First-principles data

Formula  Space group  Method  Result
MgP2  Pna2_1, #33  the study of doping limits (r²SCAN, against HSE06's band edges)  n-type doping limit below the conduction band minimum -0.28 eV; E_pin(p-type) − E_VBM -0.07 eV
ordered Mg0.25Zn0.75Se  I-42m, #121  the study of doping limits (r²SCAN+rVV10, against HSE06's band edges)  n-type doping limit below the conduction band minimum -0.01 eV; E_pin(p-type) − E_VBM -0.22 eV
NaZn2InTe4  I-42m, #121  the study of doping limits (r²SCAN, against HSE06's band edges)  n-type doping limit below the conduction band minimum 0.423 eV; E_pin(p-type) − E_VBM 0.90 eV
Mg2Ge2As3P  C2  the study of doping limits (r²SCAN+rVV10, against HSE06's band edges)  n-type doping limit below the conduction band minimum 0.29 eV; E_pin(p-type) − E_VBM 0.20 eV; lesser of the p-type doping limit above E_V and the n-type doping limit below E_C 0.20 eV